Pt5GaP (space group P4/mmm) (r2SCAN structure) was studied in LAK (remark: the lattice has imaginary phonons at 295 K in one or more functionals), where its product ρλ of resistivity and mean free path (constant mean free path, along a) equals 40.7 ×10⁻¹⁶ Ω m², its product ρλ of resistivity and mean free path (constant mean free path, along c) equals 31.2 ×10⁻¹⁶ Ω m² and its product ρλ of resistivity and mean free path (constant mean free path, from the conductivity's mean over directions) equals 37.0 ×10⁻¹⁶ Ω m². the gas-phase dissociation SeMe2⁺ → SeMe⁺ + CH3 was studied in ωB97M-V//ωB97X-D3(BJ) (remark: not checked against measurements), where its dissociation energy at 0 K equals 3.22 eV. Within HSE06 ΔSCF on r2SCAN geometries, a Ga atom (neighbours O at 1.82, 1.84, 1.85 and 1.90 Å; nearest metal Ga at 3.11 Å) in amorphous In-Ga-Zn oxide (In:Ga:Zn = 2:3:1) (defect-free, quenched sample 1) (remark: not checked against measurements; a learned potential made the glass) is found to have a core-level Ga 2p binding-energy shift (relative to its element's mean in the defect-free film) of -0.15 eV. Within B2GP-PLYP-D3(BJ)//ωB97X-D3(BJ), dissociative electron ionisation of an isolated Ti(O)H₂ molecule giving neutral Ti(O)H, H⁺ and 2 outgoing electrons (remark: not checked against measurements) is found to have a thermochemical threshold energy at 0 K of 16.27 eV. Within r2SCAN+rVV10, wurtzite BaO (stress-free, space group P63/mmc) (remark: not checked against measurements; the wurtzite cell's phonons weren't tested) is found to have a mean bond length of Ba of 2.662 Å and an effective coordination number of Ba of 4.8. Yb:HfO₂ in the antipolar Pbca phase, 18.8 cation% Yb, with compensating V_O on 4.69% of O sites (σ = 0, single SQS configuration, Hf₂₆Yb₆O₆₁) was studied in DFT-PBEsol (remark: not checked against measurements; the antipolar phase is strongly distorted), where its shortest edge of the pseudocubic cell equals 5.063 Å, its middle edge of the pseudocubic cell equals 5.107 Å and its longest edge of the pseudocubic cell equals 5.191 Å. Within HSE06 ΔSCF on r2SCAN+rVV10 geometries, a Si atom (in Cl5Si2; bonded to 3 Cl and Si) of reacted Si2Cl6 (split into Cl5Si2 (on Al and O) and Cl (on Al)) on clean α-Al₂O₃(0001) slab (coverage 0.73 × 10¹⁴ cm⁻²) (remark: not checked against measurements; other products may be lower) is found to have a core-level Si 2p3/2 binding-energy shift (relative to Si bonded to 3 Cl and Si in gaseous Si2Cl6) of -1.77 eV. An O–O defect pair (Oᵢ–Oᵢ) in quartz (silica) (space group No. 154) (charge +1, spin 1/2, about C2 symmetry, nucleus: Si with 4 O at 1.59 to 1.64 Å, 2.83 Å from the atom with the most spin, mean of 2 alike) was studied in hybrid DFT (HSE06) (remark: the isotropic part lacks core polarization), where its principal ²⁹Si hyperfine value (smallest in size) equals -0.14 MHz, its principal ²⁹Si hyperfine value (middle in size) equals -0.22 MHz and its principal ²⁹Si hyperfine value (largest in size) equals -1.98 MHz. Within r2SCAN+rVV10, the reaction C2H2(g) → C2H2* (addition to dangling bonds; one C atom bonds to each site) at neighbouring atoms of two dimers in one row (bare Ge and bare Ge) on bare silicon (001) wafer surface, 2×1 reconstructed (in-plane supercell area 2.36 nm²) (remark: not checked against measurements) is found to have an adsorption energy before reaction (negative if bound) of -0.57 eV. Within HISS, interstitial C in β-Ga2O3 (space group C2/m) (net spin 0 μB at charge +4 and 1 μB at charge +3) (remark: one charge is never the lowest (negative U); the host also self-traps holes; from an extrapolated curve; such barriers missed their lab check, and real ones can be far lower) is found to have a Marcus capture barrier (hole capture at charge +3) of 0.14 eV. H interstitial near the amorphous HfO₂/amorphous Al₂O₃ interface (within amorphous Al₂O₃, 1.9 Å off interface 2, attached to 1 O in charge state q = +1, to 2 Hf in charge state q = -1) was studied in hybrid DFT (HSE06) (remark: one site in one model; a metastable level; the H stays a proton, with its electrons on the stack's own atoms; this method missed its lab check), where its transition level above valence band of amorphous HfO2 (+1/0) equals 4.46 eV, its transition level below conduction band of amorphous HfO2 (+1/0) equals 1.10 eV, its transition level above valence band of amorphous Al2O3 (+1/0) equals 4.29 eV and its transition level below conduction band of amorphous Al2O3 (+1/0) equals 1.15 eV. The reaction O-H* + O-SiCl3* → (O)2SiCl2* + HCl (later ligand exchange; following O-H* + SiCl4 → O-SiCl3* + HCl; the grafted Si is bonded to one O of the surface) on amorphous InGaZnO4 with 6.9 OH per nm² (1.16 nm² cell) was studied in ωB97M-V//r2SCAN+rVV10 (remark: r2SCAN+rVV10 missed its lab check on barriers; may be largely strain; one patch of a glass that a learned potential made), where its activation barrier equals 0.50 eV and its reverse barrier (from the adsorbed products) equals 0.76 eV.